Calculated properties

- ordered MoS0.5Se1.5 (space group No. 156), neutral vacancy on the Mo sublattice (next to 3 S and 3 Se), 24 atoms per supercell: DFT-LDA (remark: doubtful) net spin moment of the cell 0.375 μB, largest spin moment on one atom 0.033 μB
- ordered Ge1.5Si1.5N4 (space group No. 146), neutral N self-interstitial, 28 atoms per supercell: PBE+D3 net spin moment of the cell 1 μB, largest spin moment on one atom 0.164 μB